{"formula": "β-TaNO", "case": "Ta-site Re, 1-in-8 replacement", "xc": "rSCAN", "total spin magnetic moment of the cell [μB]": 2, "maximum local spin moment [μB]": 1.492}
{"formula": "Ag6ZnGa5", "sg": "C2/m", "case": "neutral Ga on the Ag site (site 2 of 2), 36 atoms per supercell, pure elements as reference", "xc": "DFT-PBEsol", "defect formation energy [eV]": 0.14}
{"formula": "Ag2Sn", "sg": "I4/mmm", "xc": "vdW-DF-cx", "remark": "doubtful", "⟨vF⟩ [10⁵ m/s]": 9.669}
{"formula": "Au6Cu5", "sg": "Immm", "case": "Au-site Ag (next to 5 Au and 6 Cu), 1-in-18 replacement", "xc": "r2SCAN+SOC", "remark": "doubtful: the cells may differ in a second way, such as a distortion that only some of them made, so their differences needn't come from the stated change", "density of states within about 0.4 eV of the Fermi energy [states/eV per atom]": 0.291}
{"formula": "CaLaPt4", "sg": "F-43m", "case": "Ni substituting for Pt, 1 in 16", "xc": "HSE12", "density of states within about 0.4 eV of the Fermi energy [states/eV per atom]": 0.488}
{"formula": "RuAg6Pd2", "sg": "Immm", "xc": "optB88-vdW", "total magnetic moment per atom [μB/atom]": 0.20}
{"formula": "MgHg3ZnTe5", "sg": "R3m", "case": "(11-20) surface, 6.8 Å film", "xc": "r2SCAN+D3(BJ)", "remark": "doubtful: it includes the strain energy of another functional's geometry", "surface energy [J/m2]": 0.33}
{"formula": "CdSe", "sg": "Fm-3m", "case": "Sb substituting for Cd, 1 in 16", "xc": "MACE-MPA-0+D3(BJ) (machine-learned potential)", "substitution energy E_sub [eV]": 0.32}
{"formula": "W2Ru3Ir3", "sg": "Pm", "case": "Ir-site Ag (site 3 of 3), 1-in-12 replacement", "xc": "PET-OMat-S (machine-learned potential)", "substitution energy E_sub [eV]": 2.36}
{"formula": "La4B2N5", "sg": "C2/m", "case": "neutral La monovacancy (10-fold site), cell size N_atoms = 33", "xc": "rSCAN", "density of states within about 0.4 eV of the Fermi energy [states/eV per atom]": 0.119}
{"formula": "Ba6GaSb2", "sg": "P-62m", "xc": "PET-MAD-S 1.6 (machine-learned potential)", "second-order elastic constant C44 [GPa]": 15.08, "Hill-averaged Poisson ratio": 0.271, "longitudinal acoustic velocity (polycrystalline average) [km/s]": 2.910, "S-wave velocity of the polycrystalline material [km/s]": 1.632, "Debye temperature from elastic wave velocities [K]": 155.4}
{"formula": "Au3TaSe2S2", "sg": "Cmm2", "xc": "DFT-PBEsol", "formation enthalpy [eV/atom]": -0.33}
{"formula": "MnGa3(100)", "sg": "P4_2/mnm", "case": "thickness t = 15.4 Å", "xc": "DFT-r2SCAN", "remark": "doubtful", "surface energy [J/m2]": 1.39}
{"formula": "BeSb2", "sg": "C2/c", "case": "Sb-site As (site 2 of 5), 1-in-32 replacement", "xc": "DFT-HSE06", "substitution energy E_sub [eV]": -0.20}
{"formula": "CaIr2Ge2", "sg": "I4/mmm", "case": "Ir-site Pt, 1-in-10 replacement", "xc": "r2SCAN+SOC", "density of states within about 0.4 eV of the Fermi energy [states/eV per atom]": 0.284}
{"formula": "AgCu5Sn2", "sg": "Pmm2", "case": "Sb substituting for Sn (site 2 of 2), 12.5% Sb", "xc": "BEEF-vdW", "density of states within about 0.4 eV of the Fermi energy [states/eV per atom]": 0.261}
{"formula": "LaGa3Al", "sg": "I4mm", "xc": "DFT-HSE06", "density of states within about 0.4 eV of the Fermi energy [states/eV per atom]": 0.320}
{"formula": "BaZn2O3", "sg": "Immm", "xc": "r2SCAN+D3(BJ)", "formation enthalpy [eV/atom]": -2.07}
{"formula": "RuNiCu2", "sg": "R3m", "case": "(11-20) surface, 3.9 Å film", "xc": "DFT-HSE06", "remark": "doubtful: the cells may be in different spin or electronic states, so their differences needn't come from the stated change", "workfunction [eV]": 4.12}
{"formula": "ordered LaAs0.5Sb0.5(11-20)", "sg": "P6_3/mmc", "case": "thickness t = 11.0 Å", "xc": "HISS", "remark": "doubtful: this k-mesh is coarse for a metal", "IP [eV]": 3.67}
{"formula": "TiTa3Co7Cu", "sg": "P3m1", "case": "neutral Co on the Ta site (next to 12 Co, 3 Ta and 1 Ti), cell size N_atoms = 36", "xc": "DFT-r2SCAN", "remark": "doubtful", "density of states within about 0.4 eV of the Fermi energy [states/eV per atom]": 0.989, "spin polarization P close to the Fermi level [%]": -13.74, "total spin magnetic moment of the cell [μB]": 31.18, "maximum local spin moment [μB]": 1.692}
{"formula": "YNiGe2(100)", "sg": "Cmcm", "case": "thickness t = 6.1 Å", "xc": "DFT-HSE06", "remark": "doubtful: it includes the strain energy of another functional's geometry", "surface energy [J/m2]": 1.44}
{"formula": "YbNi2B2C", "sg": "I4/mmm", "case": "C-site Ge, 1-in-5 replacement", "xc": "DFT-r2SCAN", "substitution energy E_sub [eV]": 2.64}
{"formula": "auricupride (AuCu3)", "case": "Au-site Pd, 1-in-8 replacement", "xc": "DFT-r2SCAN", "density of states within about 0.4 eV of the Fermi energy [states/eV per atom]": 0.267}